Computed values

ScPb2TaO6 in Pmm2 was studied in PBEsol, where its volume per atom equals 13.6 Å³ per atom.
Pb2SnZr3O9 in P-3m1, trigonal was studied in PBE (remark: doubtful: it includes the strain energy of another functional's geometry), where its formation energy per atom equals -2.54 eV atom⁻¹.
CaPbPt3O8 in R3m, rhombohedral (-1.5% strain applied along the [11-20] axis) was studied in LDA, where its E_strained − E_unstrained equals 1.472 meV atom⁻¹ and its uniaxial stress (tension positive) equals -2.196 GPa.
An isolated sheet of MoSeTe (under an in-plane biaxial strain of +1.2%) was studied in PBE (remark: doubtful), where its ionisation energy equals 5.55 eV.
MgZnNF in P-6m2 was studied in HSE06, where its computed smallest direct gap equals 1.060 eV.
Within PW91, Sn2N2S in Immm, orthorhombic (remark: doubtful) is found to have a density of states within about 0.2 eV of the Fermi energy of 0.010 states/eV per atom.
TiWCo6 in P4/mmm, tetragonal was studied in LDA, where its density of states within about 0.2 eV of the Fermi energy equals 1.005 states/eV per atom.
PbCdSnTe3 in Cm, monoclinic (uniaxial [100] strain of +4.5%, laterally clamped) was studied in PET-OMat-S (machine-learned potential), where its E_strained − E_unstrained equals 4.288 meV atom⁻¹ and its uniaxial stress (tension positive) equals 0.890 GPa.